Simulation summary

DFT (r2SCAN) predicts that interstitial H near the Al₂O₃/Al₀.₂₅Ga₀.₇₅N(0001) interface (4.6 Å into the amorphous Al2O3 from interface 2, the N face, (000-1), of Al0.25Ga0.75N against Al2O3, bonded to 1 O at charge +1, bonded to 2 Al at charge -1) (remark: one site in one model; a metastable level in HSE06; the same calculation in HSE06 missed its lab check) has a (0/-1) charge transition level above the VBM of Al₀.₂₅Ga₀.₇₅N of 0.92 eV. HISS predicts that a Ga vacancy near the interface of SiO2 on the polar faces of Al0.25Ga0.75N (3.9 Å into the Al0.25Ga0.75N from interface 2, the N face, (000-1), of Al0.25Ga0.75N against SiO2, at a site bonded to 4 N) (remark: one site in one model; the same calculation in HSE06 missed its lab check) has a (0/-1) charge transition level above the VBM of Al₀.₂₅Ga₀.₇₅N of 1.82 eV.